{"compound": "α-cristobalite SiO2(101) with 4.9 single Si-OH groups per nm²", "system": "reaction O-SiH(NMe2)2* + O3 → O-SiH(NMe2)(NMeCH2-OOOH)* (oxidant's insertion; following O-H* + SiH(NMe2)3 → O-SiH(NMe2)2* + HNMe2; the grafted Si is bonded to one O of the surface), periodic surface cell, 1.63 nm²", "method": "r2SCAN+rVV10", "remark": "the saddle covers only a later part of the step; the saddle may be that of another motion", "zero-point correction to the activation barrier, from the start of the path [eV]": 0.01, "ZPE(TS) − ZPE(separated reactants) [eV]": 0.07}